| compound | symmetry | case | method | remark | result |
|---|---|---|---|---|---|
| NiB4 | R-3m | (11-20) surface, 10.1 Å film | PBEsol | - | vacuum work function 5.22 eV |
| Al7P3As3Sb | Imm2, No. 44 | neutral arsenic vacancy (V_{As}) (site 3 of 3), supercell of 28 atoms | r2SCAN | doubtful | total spin moment ms of the cell 0.500 μB; maximum site-projected spin moment 0.066 μB |
| ordered InAs0.5Sb0.5 | I-42d, No. 122 | - | r2SCAN | - | ΔEf -0.31 eV/atom |
| Zr2Pd3NiAl2 | P3m1 | (11-20) surface, 6.3 Å film | r2SCAN | - | surface energy γ 1.91 J/m^2 |
| CoTeI | P2_1/m, No. 11 | 2D sheet, 2-layer | LDA | - | valence band maximum below the vacuum level 4.94 eV |
| TlSe-type InGaTe2 | I4/mcm | - | vdW-DF2 | - | calculated HOMO-LUMO gap 0.038 eV |
| Rb2CaZnF6 | Fm-3m, No. 225 | neutral fluorine vacancy (V_{F}), supercell of 40 atoms | PBEsol | - | total spin moment ms of the cell 1 μB; maximum site-projected spin moment 0.113 μB |
| Mg3Pb5S7Se | Cm | Cl substituting for S (site 7 of 7), 1 in 21 | HSE06 | doubtful: it includes the strain energy of another functional's geometry | energy of substitution -0.14 eV |